DFT results

* F2OSn (Imma, No. 74): rev-vdW-DF2 V/N 15 Å³ per atom